Calculated properties

Within r2SCAN+rVV10, MnBi6Se10 (space group R-3m, #166) is found to have a bulk elastic modulus of 36 GPa.

Within DFT (r2SCAN), Ga5Ba5As (space group P-6m2, #187) is found to have a bulk elastic modulus of 34 GPa.

Within DFT (r2SCAN), Cu3BiO4 (space group Pm-3n, #223) is found to have a bulk elastic modulus of 171 GPa.

Within DFT (r2SCAN), Y3Ni7Cu2 (space group R-3m) is found to have a bulk elastic modulus of 139 GPa.